DFT results

Calculations on P63mc AlN containing 1.3×10²¹ cm⁻³ of P_N substitutional defects (2.78% of N sites) (periodic array of neutral dopants, at the undoped r2SCAN lattice, no spin-orbit coupling) with TASK on r²SCAN geometries (remark: not checked against measurements; the valence band edge is ill-defined) yield a calculated Ē(P p, gap) − E<sub>V</sub> of 0.54 eV, a calculated lower bound of the P p defect band in the gap, referenced to the VB edge of 0.21 eV, a calculated upper edge of the P-p gap band vs. VBM of 0.80 eV, a degree of filling of the phosphorus p level in the forbidden gap of 100 % and a share on P of the P p level in the gap of 37 %.